Simulation summary

CoHfZr (space group No. 69) / r2SCAN / hafnium electric field gradient (Vzz) 18.4 ×10²¹ V/m² / Hf quadrupolar asymmetry parameter ηQ 0.82 / abs(CQ) for Hf 1502 MHz / highest NQR transition frequency for Hf 299 MHz / zirconium electric field gradient (Vzz) 9.37 ×10²¹ V/m² / Zr quadrupolar asymmetry parameter ηQ 0.85
Li3VSe2S2 (space group Cmm2) / r2SCAN+rVV10 / vanadium electric field gradient (Vzz) 0.55 ×10²¹ V/m² / V quadrupolar asymmetry parameter ηQ 0.89 / abs(CQ) for V 0.692 MHz / highest NQR transition frequency for V 0.136 MHz / selenium electric field gradient (Vzz) 4.05 ×10²¹ V/m² / Se quadrupolar asymmetry parameter ηQ 0.04